Calculated properties

At the r2SCAN+rVV10 level, one NH3 molecule in GeSe2 in non-crystalline form (at one cell's bottleneck, centred 2.15 Å from the nearest atom of the undisturbed glass, closest contact H to Se 2.62 Å, at the transition state) (remark: a learned potential made the glass; one of the path's saddles is unconfirmed, so the barrier may be too low; a lower path may be missing) shows a 7th largest harmonic wavenumber of the guest species with the host immobilized of 320 cm⁻¹, a 8th largest harmonic wavenumber of the guest species with the host immobilized of 270 cm⁻¹, a 9th largest harmonic wavenumber of the guest species with the host immobilized of 210 cm⁻¹, a 10th largest harmonic wavenumber of the guest species with the host immobilized of 180 cm⁻¹ and a 11th largest harmonic wavenumber of the guest species with the host immobilized of 130 cm⁻¹.